Calculated properties

According to r²SCAN+rVV10, rhombohedral Sn5Te6 (R-3m, #166) has a ρ of 6.45 g cm⁻³, an E_compound − E_competing phases of -2 meV atom⁻¹, an E_coh of 3.21 eV atom⁻¹ and a DOS at E_F of 0.42 per eV per atom.
At the DFT-r2SCAN level, NaCl-type ScAs shows a ρ of 4.85 g cm⁻³, an E_coh of 5.04 eV atom⁻¹ and a DOS at E_F of 0.107 per eV per atom. Experiment gives it a cohesive energy of 227 kcal/mol (six-coordinate structure).
At the DFT-r2SCAN level, a tetragonal CoEuGe3(1 0 0) slab (I4mm, #107) shows a γ_surf of 1.02 J/m2.
At the DFT-r2SCAN level, the (100) surface of TiTaSi (Fddd) shows a γ_surf of 2.58 J/m2.